formula; case; functional; remark; result
reaction of SiH3-SiH3 with H2O in water breaking the Si-Si bond (Si cluster model); competing direct path, no adduct formed, not the lowest path found, 2 extra explicit waters, pure water; ωB97M-V/C-PCM//B3LYP-D4; this method missed its lab check; ΔG‡(25 °C, largest rise from reactants or any earlier minimum) 166.5 kJ/mol
rupture of the Si–N linkage of Si(CH3)(OH)2-NHSiH3 (a molecular model of SiCN) on attack by HF together with H3PO4 in water; microsolvated by 3 additional H2O, c(preassociated etchant) = 1 mol/L, associative path; r2SCAN-D4/SMD//B3LYP-D4; "this method missed its lab check; ωB97M-V's Si-N barriers are far below those from measured etch rates"; "ΔG‡(25 °C, largest rise from reactants or any earlier minimum) 27.2 kJ/mol; log10 of the reaction rate per bond in 1/s from the Eyring equation at 25 °C with the preassociated etchant complex at 1 M 8.0"
wet-etch step in which aqueous HF2⁻ and NH4⁺ together break the W-O bond of the WO3 model WO2(OH)-OWO2OH; microsolvated by 3 additional waters, etchant at 1 mol L⁻¹ with its components already associated, alternative to the lowest-energy path found, new group first adds to the metal; ωB97M-V/SMD//B3LYP-D4; "this method missed its lab check; the metal has fewer neighbors than in many solids, so may react far more easily than its film; the metal may hold too few waters; ωB97M-V's barriers on metals are below measured ones; forms with a further bridge, which can be much lower, were left out"; ΔG‡(25 °C, largest rise from reactants or any earlier minimum) 56.5 kJ/mol
the aqueous oxidation of the Ge-Ge bond of Ge(GeH3)2(OH)-GeH3 (a cluster model of germanium) by peracetic acid; 3 further explicit waters, etchant at 1 mol/L, one-step oxidation; ωB97M-V/SMD//B3LYP-D4; "this method missed its lab check; ωB97M-V's barriers for Ge and SiGe are far above those from measured etch rates"; "ΔG‡(25 °C, largest rise from reactants or any earlier minimum) 119.4 kJ/mol; log10 of the Eyring rate constant per bond (s⁻¹) at 25 °C and 1 M etchant -8.1; log k_2 (Eyring, per bond, k_2 in M⁻¹ s⁻¹, 25 °C, infinite dilution) -8.1"